Calculated properties

At the HSE06 ΔSCF on r²SCAN+rVV10 geometries level, a C atom (bonded to 3 H and N; one of 2 alike) of intact adsorbed SiMe3(NMe2) on pristine AlN (10-10) facet (coverage 1.08 × 10¹⁴ cm⁻²) (remark: not checked against measurements; at best metastable, as a reacted form is lower) shows a core-level C 1s binding-energy shift (relative to C bonded to 3 H and N in gaseous SiMe3(NMe2)) of -0.21 eV.